PBEsol predicts that Ag3AlGa2S6 (P31c) (uniaxially strained by +1.6% along [11-20]) has a CBM effective mass of 0.34 m₀.
HSE06+D3 gives CH4N2Se (P4/nmm) (at 1 gigapascals) a CBM effective mass of 0.73 m₀.
r2SCAN gives Cd4SnSe5 (I-4) (constrained to the Cd4ZnSe5 lattice) a CBM effective mass of 0.50 m₀.
optB88-vdW gives NaHSe (C2/m) a CBM effective mass of 0.34 m₀.
When Si3N4 (amorphous) is measured, the electron mass is 0.5 m_e (film, approximate value). r2SCAN gives γ-trisilicon tetranitride (uniaxially strained by -1.6% along [110]) (remark: doubtful: the differences between the cells may be largely numerical noise or rounding) a CBM effective mass of 0.38 m₀.
Experiment gives unstrained CaO (phase not stated) an electron mass of 0.5 m_e (700 K, Hall mobility). rVV10 predicts that rock-salt CaO (Fm-3m) (-3.6% biaxial strain in the (110) plane, other dimensions held) has a CBM effective mass of 0.55 m₀.
PBEsol gives rhombohedral ScCuO2 a CBM effective mass of 0.66 m₀.
LDA gives C20H20S2 (P-1) (at 2 gigapascals) (remark: doubtful) a CBM effective mass of 2.30 m₀.
r2SCAN gives K2OsO2F4 (C2/m) (remark: doubtful) a CBM effective mass of 5.04 m₀.
TPSS predicts that HgIn4P4Se (R3m) (on the lattice of HgIn4P4S) has a CBM effective mass of 0.05 m₀.
PBEsol predicts that ordered PbS0.2Se0.2Te0.6 (R3m) has a CBM effective mass of 0.35 m₀.
r²SCAN+rVV10 predicts that CSe (Pnma) has a CBM effective mass of 1.02 m₀.
rev-vdW-DF2 predicts that C4H10N4S2 (P-1) (at 4 gigapascals) (remark: doubtful) has a CBM effective mass of 2.05 m₀.
r²SCAN+D3(BJ) gives CH6N4O4 (P2_1/c) (at 6 gigapascals) (remark: doubtful) a CBM effective mass of 3.44 m₀.
PBEsol+D3 gives Cs3H2F (I4/mmm) a CBM effective mass of 0.46 m₀.
PBEsol gives Zn2Sc3AlO8 (R-3m) a CBM effective mass of 0.38 m₀.
r2SCAN predicts that MgSnAs2O8 (C2/m) (constrained to the MgSnP2O8 lattice) has a CBM effective mass of 0.39 m₀.
MS1 predicts that BeSiAs2 (Amm2) has a CBM effective mass of 0.27 m₀.
r2SCAN predicts that Zr3WN6 (Cmc2_1) has a CBM effective mass of 0.95 m₀.
non-SCC DFTB+LJ (tight binding) gives molybdenum(VI) sulfide (MoS3) (Pnma) (biaxial ε_∥ = +2.4%, (001) plane) (remark: doubtful) a CBM effective mass of 2.58 m₀.
PBEsol predicts that LaSc3O6 (Imm2) (biaxial ε_∥ = -0.5%, (010) plane) has a CBM effective mass of 1.66 m₀.
SG4 gives RbHgNO3Cl2 (P63/mmc) (remark: doubtful: it relaxed to a cell whose proportions differ from the given one's by over 8%) a CBM effective mass of 1.02 m₀.
SCAN+rVV10 predicts that Tl3ClBr2 (P-3m1) (remark: doubtful) has a CBM effective mass of 0.32 m₀.
r2SCAN predicts that SrPbSn2O6 (I-42m) has a CBM effective mass of 0.39 m₀.
PBEsol gives NaCaLuH6 (P-6) (biaxial ε_∥ = -0.8%, (11-20) plane) (remark: doubtful) a CBM effective mass of 1.05 m₀.
HSE06+D3 gives Freon 12 (CCl2F2) (Fdd2) (at 1 gigapascals) a CBM effective mass of 2.43 m₀.
N12 predicts that Pb5CdSn2Te8 (Cm) has a CBM effective mass of 0.23 m₀.
r2SCAN gives Pb2ZnS3 (Amm2) a CBM effective mass of 0.51 m₀.
PBEsol gives tricalcium dinitride (Ca3N2) (P6_3/mmc) a CBM effective mass of 0.28 m₀.
WC predicts that MgLa2SnO6 (R-3) has a CBM effective mass of 0.65 m₀.
mBJ gives Mg3P2 (C2/m) a CBM effective mass of 0.47 m₀.
PBEsol predicts that Rb2K2CdBi2 (R-3m) (-1% biaxial strain in the (10-10) plane) has a CBM effective mass of 0.17 m₀.